DFT results

1. AlO4Sb in Cmm2: HSE06 computed lowest direct bandgap 1.14 eV, calculated density 5.79 g cm⁻³, E_hull (compound itself excluded from the hull) 40 meV/atom